Simulation summary

compound, symmetry, case, theory, remark, result
α-Al₂O₃, "R3̄c, rhombohedral", "iridium substitutional on aluminum (Ir_Al), spin-polarized, total moment 1 μB at charge state +1 and 0 μB at charge state 0", HISS, "such barriers missed their lab check, and real ones can be far lower", "classical barrier for hole capture at charge state 0 (configuration-coordinate diagram) 0.82 eV; nonradiative hole capture barrier in the Marcus approximation, charge state 0 before capture 0.80 eV"
monoclinic HfO2, P21/c, "Ir on Hf's site, net spin 1 μB at charge -4 and 0 μB at charge -5, in a metastable form at charge -4", DD-r2SCAN, "it has rearranged away from the named sites; one charge is never the lowest (negative U); an unsure charge correction; such barriers missed their lab check, and real ones can be far lower", "classical e⁻ capture barrier (CCD curve crossing, q_initial = -4) 0.05 eV; activation barrier for capture of an electron at charge -4, Marcus model 0.04 eV"